Computed values

Crystal & Space group & System & Functional & Isomeric shift of iridium referred to Ir metal [mm/s] \\
\hline
IrBi4 & I41/a & 193Ir Mössbauer spectrum & r2SCAN+rVV10 & -0.80 \\
TaNb$_{14}$Ir & Cmmm & 193Ir Mössbauer resonance & DFT (r2SCAN) & 1.44 \\
PtIrS$_4$ & C2/m & 193Ir Mössbauer resonance & r2SCAN+rVV10 & -0.23 \\
Sc$_5$Rh$_4$Ir & P4/mmm & 193Ir Mössbauer resonance & DFT (r2SCAN) & 1.15 \\
Y$_6$IrCu$_5$ & Cmmm & 193Ir Mössbauer resonance & DFT (r2SCAN) & 2.06 \\
ScIrGa$_2$ & P2$_1$/m & 193Ir Mössbauer resonance & DFT (r2SCAN) & 0.60 \\
LaIr & Cmcm & 193Ir Mössbauer resonance & DFT (r2SCAN) & 2.10 \\
Zr2IrPt & Pmc21 & 193Ir Mössbauer spectrum & DFT (r2SCAN) & 1.89 \\